DFT results

compound, space group, case, functional, result
tetragonal ordered PdGe0.5Si0.5, "P4mm, No. 99", "Ag substitutional on Pd (10-fold site), 1 out of 16", vdW-DF3-opt1, DOS within ~0.4 eV of EF 0.320 states/eV per atom
rhombohedral Sc4Ir2PdZn, "R-3m, No. 166", -, HSE06, DOS within ~0.4 eV of EF 0.410 states/eV per atom
orthorhombic TiNb2Si6, "C222, No. 21", -, HSE06, DOS within ~0.4 eV of EF 0.228 states/eV per atom
cubic Zn3PbSe4, "Pm-3m, No. 221", -, LDA, DOS within ~0.4 eV of EF 0.165 states/eV per atom; GH 37.43 GPa; VRH Young's modulus 96.62 GPa; highest phonon frequency at q = 0 for the cell used in the calculation 193.0 cm^-1; polycrystalline Poisson's ratio ν (Hill average) 0.291; aggregate compressional wave velocity VP 4.153 km s⁻¹